DFT results

When orthorhombic Bi1 In1 Mg1 (Pnma, #62) is calculated with v2-sregTM (remark: doubtful), the density of states within about 0.4 eV of the Fermi level is 0.220 states/eV per atom.

We ran rVV10 on Te substituting for Se (next to 2 Ir and 1 Ni) in IrNiSe4 (C2/m) (1 in 24) and found that its substitution energy is 0.2 eV.

We ran r²SCAN on orthorhombic Ca1 Se3 Sr2 (Cmcm, #63) and found that its volume is 30 Å³/atom.

When monoclinic As3 Ga8 N2 P1 Sb2 (C2, #5) is calculated with HSE, the formation energy is -0.3 eV/atom.

When a neutral vacant Sc site (Va_Sc) (14-fold site) in trigonal Ga3 O2 Sc9 (P-3m1, #164) (simulation box of 28 atoms) is calculated with r²SCAN, the density of states within about 0.4 eV of the Fermi level is 0.820 states/eV per atom.

We ran sX-LDA on trigonal Ga1 In2 N1 Sb2 (P3m1, #156) and found that its calculated band gap is 0.0 eV.

When orthorhombic O2 Se1 (Pmc21, #26) is calculated with HSE06+D3(BJ), the calculated widest gap near the Fermi level is 4.764 eV and the calculated gap between filled and empty levels is 4.764 eV.

When the (1 0 0) surface of monoclinic In1 Sc1 Se3 Zn1 (P21/m, #11) (14.6 Å thick layer) is calculated with N12, the electron affinity is 3.6 eV.